| crystal | symmetry | theory | gap slope with pressure [meV/GPa] | calculated gap slope with log volume [eV] | calculated least direct gap slope with log volume [eV] | hydrostatic bulk modulus [GPa] |
|---|---|---|---|---|---|---|
| Sr2MgAs2 | Cmc21 | r²SCAN+rVV10 | -24.3 | 1.06 | -3.72 | 43.5 |